Calculated properties

We ran DFT-r2SCAN on an O atom (bonded to 1 Ga and 3 Zn; 2.92 Å from the defect) at an O vacancy (charge 0; the missing O was bonded to 1 Ga and 3 Zn; nearest metals Zn at 1.4 Å, Zn at 1.8 Å, Zn at 1.9 Å, Ga at 3.0 Å and Zn at 3.4 Å) in amorphous Ga-Zn-O with Ga:Zn = 1:5 (remark: not checked against measurements; a learned potential made the glass; includes a lasting rearrangement of the glass; with the core hole its sign may differ) and found that its initial-state O 1s core-level shift (CLS) from the mean O binding energy in the defect-free film is 0.04 eV and its O 1s binding energy shift in the initial-state approximation, relative to the same atom without the defect is -0.15 eV.